Q: What does r²SCAN give for LaAg₂AlTe₄ in I4̄2m?
A: The D_calc is 6.19 g cm⁻³, the energy relative to the most stable decomposition products is 99 meV/atom and the cohesive energy is 3.53 eV/atom.

Task: estimate the r²SCAN result for Ba₂HgO₃ in Imm2.
Answer: D_calc 7.31 g cm⁻³, energy relative to the most stable decomposition products 93 meV/atom and cohesive energy 4.17 eV/atom

Q: What does r²SCAN give for LuOs₂B₂ in Fddd?
A: The D_calc is 13.50 g cm⁻³, the energy relative to the most stable decomposition products is 45 meV/atom, the cohesive energy is 7.09 eV/atom and the electronic density of states at the Fermi level N(E_F) is 0.28 per eV per atom.

Task: estimate the r²SCAN result for W₂Co₃Si Laves phase.
Answer: D_calc 13.43 g cm⁻³, energy relative to the most stable decomposition products 23 meV/atom, cohesive energy 5.96 eV/atom and electronic density of states at the Fermi level N(E_F) 0.87 per eV per atom